First-principles data

Crystal  Space group  System  Theory  Result
AlScN2(11-20)  P3m1  slab thickness = 8.3 Å  LDA  electron affinity χ 2.41 eV
CdPbI4  P2/m  ultrathin sheet, 2L  PBE+D3(BJ)  avg. NN distance r_NN 3.060 angstrom; thickness d from the bottommost to the topmost atom 10.62 angstrom; average interlayer distance d 6.910 angstrom